Within HSE06, Si on Ga's site next to a vacancy of Ga in zinc-blende GaP (F-43m) (charge -1, spin 1/2, about C1 symmetry, nucleus: P with 3 Ga at 2.31 to 2.33 Å, 3.63 Å from the atom with the most spin) (remark: rough, as it's sensitive to the k-mesh; the isotropic part lacks core polarization) is found to have a ³¹P Fermi contact hyperfine constant of 39.8 MHz and an anisotropic part of the ³¹P hyperfine tensor, (A∥ − a_iso)/2 of 6.16 MHz.